Formula & Space group & System & Theory & Computed band-gap energy [eV] \\
\hline
Zr8Au & I4/mmm & (100) surface, 14.3 Å film & BEEF-vdW & 0.00 \\
Hf$_2$N$_3$Sc & P$\bar{3}$m1 & (10$\bar{1}$0)-oriented surface, 13.7-Å-thick slab & optB86b-vdW & 0.00 \\
Ni$_3$Sb & Pm$\bar{3}$m & (111)-oriented surface, 8.5-Å-thick slab & DFT (PBEsol) & 0.00 \\
Ca$_3$GaIn$_2$Mg$_3$ & P$\bar{6}$2m & (10$\bar{1}$0)-oriented surface, 6.9-Å-thick slab & hybrid DFT (HSE06) & 0.00 \\
InAsF6 & R-3 & (11-20) surface, 7.6 Å film & hybrid DFT (HSE06) & 5.46 \\
HgGa2Se2 & C2/m & (010) surface, 5.6 Å film & DFT (PBEsol) & 0.74 \\
Cd$_2$Mg$_2$S$_2$SeTe & Pm & - & DFT (PBEsol) & 1.12 \\
L21 InPd$_2$Ti & - & (110)-oriented surface, 6.7-Å-thick slab & HISS+SOC & 0.00 \\
Nb$_5$Ta$_6$ & C2/m & (001)-oriented surface, 18.5-Å-thick slab & vdW-DF3-opt1 & 0.00 \\
Al$_2$Ga$_2$InN$_5$ & I4mm & (110)-oriented surface, 8.6-Å-thick slab & DFT (r2SCAN) & 1.19 \\
AlIn$_2$NP$_2$ & Imm2 & (100)-oriented surface, 9.4-Å-thick slab & DFT (PBEsol) & 0.78 \\
Cl$_5$Fr$_2$MoO & I4mm & - & DFT (PBEsol) & 0.60 \\